* NbRu2In (Fm-3m): vdW-DF-cx bulk modulus 229 GPa